{"formula": "4H-SiC", "case": "Mo interstitial defect, 4H polytype, charge +3, spin 3/2, about C3v symmetry, nucleus: C with 4 Si at 1.76 to 1.89 Å, 4.02 Å from the atom with the most spin, mean of 3 alike", "xc": "DD-PBE0 on HSE06 geometries", "remark": "the ground state is unsure", "isotropic ¹³C hyperfine coupling a [MHz]": 3.26, "axial ¹³C hyperfine coupling b (A∥ = a + 2b) [MHz]": 1.03, "net spin on the atom (in its Voronoi cell) [electrons]": 0.025}
{"formula": "hydroxylated α-Al2O3(1-102), with 4.1 terminal OH and 4.1 bridging OH per nm²", "case": "band of the O-H stretch of hydrogen-bonded OH bonded to three Al (the higher in wavenumber of 2 such; one mode per cell) at the reacting site after the step O-H* + HfCl4 → O-HfCl3* + HCl, 1.2 nm² cell", "xc": "rev-vdW-DF2", "remark": "such values missed their lab check in r2SCAN+rVV10; the product may have lower forms", "harmonic wavenumber [cm-1]": 2590}
{"formula": "oxidation of the Si-H bond of Si(SiH3)2(OH)-H by H2O2 in NH3-containing aqueous solution, Si(SiH3)2(OH)-H modelling Si", "case": "3 further explicit waters, etchant at 1 mol/L, its parts already together, multistep oxidation", "xc": "B3LYP-D4/C-PCM", "remark": "this method missed its lab check", "Gibbs energy rise at 25 °C (between the two points that set ωB97M-V's barrier) [kJ/mol]": 87.0}
{"formula": "an In vacancy near the interface of pseudomorphic In0.5Ga0.5As on InP(001)", "case": "0.8 Å into the InP from interface 1, at a site bonded to 2 As + 2 P", "xc": "TASK", "remark": "one site in one model; a broken-symmetry spin state; the same calculation in HSE06 missed its lab check", "effective correlation energy U (charge -2) [eV]": 0.44}
{"formula": "α-cristobalite SiO2(101) with 4.9 single silanols per nm²", "case": "band of the O-H stretch of weakly hydrogen-bonded OH bonded to Si (the higher in wavenumber of 2 such; 2 modes per cell) at the reacting site before the step O-SiMe3* + Al2Me6 → O-Al2Me5* + SiMe4 (earlier: SiMe3(NMe2) binds at O-H and loses NMe2 as HNMe2), 1.6 nm² cell", "xc": "rev-vdW-DF2", "mean length of the stretching bonds [Å]": 0.977}
{"formula": "dimerized Si(100) (2×1) fully covered by OH/H pairs, one per dimer, with the OH groups in line along one side of the row", "case": "C atom (in a molecule with no bond to the surface; bonded to 2 H and 2 C) of intact adsorbed EtCOOH, coverage 0.85 per nm²", "xc": "PBEsol ΔSCF on r2SCAN+rVV10 geometries", "remark": "the surface is metastable, as it has a lower form; at best metastable, as a reacted form is lower", "core-level C 1s binding energy (from the vacuum level of the adsorbate-free surface, calibrated to one measured line) [eV]": 290.19}
{"formula": "clean Ge(100)-p(2×2) surface with asymmetric dimers", "case": "N atom (bonded to 2 C and Zr) of intact adsorbed ZrCp(NMe2)3, coverage 0.78 per nm²", "xc": "r2SCAN+rVV10", "shortest bond length N-C [Å]": 1.44, "longest bond length N-C [Å]": 1.45, "bond length N-Zr [Å]": 2.00, "height above the adsorbate-free surface's top heavy atom [Å]": 3.4}
{"formula": "product complex of the gas-phase ligand exchange Rh(Me-amd)(CO)2 + Si2H6 → RhH(CO)2 + CH3NC(CH3)N(CH3)SiH2SiH3", "case": "singlet; Me-amd: N,N'-dimethylacetamidinate", "xc": "ωB97X-D3(BJ)", "Si-N distance (bond that the reaction forms) [Å]": 1.76, "Si-N Mayer bond order (bond that the reaction forms)": 1.14}
{"formula": "beta-Si3N4", "sg": "P63/m", "case": "vacancy of N next to interstitial H, on the N site with 3 Si neighbours at a mean 1.74 Å, net spin 1 μB at charge -1 and 0 μB at charge -2, in a metastable form at charge -1", "xc": "HSE06 hybrid DFT", "remark": "one charge is never the lowest (negative U)", "transition level above valence band (-1/-2) [eV]": 3.31, "transition level below conduction band (-1/-2) [eV]": 2.45}
{"formula": "bare monoclinic HfO2(001)", "case": "surface Hf atom (bonded to 6 O, and to Cl of the adsorbate; 1.2 Å below the adsorbate-free surface's top heavy atom) beside reacted SiCl4 (split into Cl3Si (on Hf and O) and Cl (on Hf)), coverage 0.95 per nm²", "xc": "HSE06 ΔSCF on r2SCAN+rVV10 geometries", "remark": "its lab check passed, but had no case like this; the surface is metastable, as it has a lower form; includes a rearrangement of the slab; other products may be lower; less sure for a transition metal in a compound", "core-level Hf 4f7/2 binding-energy shift (relative to the substrate's own line) [eV]": 0.43}
{"formula": "amorphous In-Ga-O with In:Ga = 1:2", "case": "O atom (neighbours In at 1.99 Å (which has 4 O), In at 2.02 Å (5 O), Ga at 2.05 Å (5 O); 2.85 Å from the defect) at an O vacancy (charge +2; the missing O was bonded to 1 In and 2 Ga; nearest metals Ga at 2.4 Å, In at 2.5 Å, Ga at 2.5 Å, In at 3.1 Å and Ga at 3.6 Å)", "xc": "LAK with a full core hole on r2SCAN geometries", "remark": "such values missed their lab check; a learned potential made the glass; includes a lasting rearrangement of the glass", "shift of the onset of the O K-edge absorption (relative to the same atom without the defect) [eV]": -1.85, "shift of the centroid of the O K-edge absorption (relative to the same atom without the defect) [eV]": 0.61}
{"formula": "ordered Hf0.5Zr0.5O2", "sg": "Pc", "case": "Al substituting for Hf neighboring Sc substituting for Hf, polar orthorhombic phase, Hf and Zr in alternate (001) planes, charge -1, spin 1/2, about C1 symmetry, nucleus: Sc with 7 O at 2.04 to 2.58 Å, part of the defect, 2.58 Å from the atom with the most spin", "xc": "r2SCAN on HSE06 geometries", "remark": "this charge is never the stable one", "net spin on the atom (in its Voronoi cell) [electrons]": -0.003}
{"formula": "AlN(10-10) with one OH on each surface Al atom and one H on each surface N atom", "case": "Cl atom (bonded to Ti; one of 4 alike) of intact adsorbed TiCl4, coverage 1.08 per nm²", "xc": "r2SCAN ΔSCF on r2SCAN+rVV10 geometries", "remark": "its lab check passed, but had no case like this; the surface is metastable, as it has a lower form", "core-level Cl 2p3/2 binding energy (from the vacuum level of the adsorbate-free surface, calibrated to one measured line) [eV]": 203.01}
{"formula": "cubic ZnS", "case": "P interstitial defect", "xc": "r2SCAN meta-GGA", "remark": "the spin is unsure; a lower state may be missing", "unpaired electrons (charge +3)": 0.0, "unpaired electrons (charge +2)": 1, "unpaired electrons (charge +1)": 0.0, "unpaired electrons (charge 0)": 1, "unpaired electrons (charge -1)": 0.0, "local moment on the P atom (charge +2, in its PAW sphere) [μB]": 0.23}
{"formula": "amorphous multicomponent oxide with In, Ga and Zn cations in a mole ratio of 1:4:1", "case": "O atom (bonded to 2 Ga and 1 Zn; 3.23 Å from the defect) at an O vacancy (charge +2; the missing O was bonded to 2 Ga and 2 Zn; nearest metals Ga at 2.0 Å, Zn at 2.4 Å, Ga at 2.8 Å, Zn at 2.9 Å and Zn at 3.3 Å)", "xc": "r2SCAN meta-GGA", "remark": "not checked against measurements; a learned potential made the glass; without the cell's charged background, about 0.2 eV higher per unit of positive charge; with the core hole its sign may differ", "initial-state O 1s binding-energy shift (relative to its element's mean in the defect-free film) [eV]": -0.20, "initial-state O 1s binding-energy shift (relative to the same atom without the defect) [eV]": -0.21}
{"formula": "zb-ZnO:Si with Si on 4.17% of cation sites and compensating cation vacancies on 4.17%", "case": "stress-free, one quasi-random Zn44Si2O48 cell", "xc": "r2SCAN meta-GGA", "remark": "not checked against measurements", "energy relative to the wurtzite phase [meV per formula unit]": 19.7}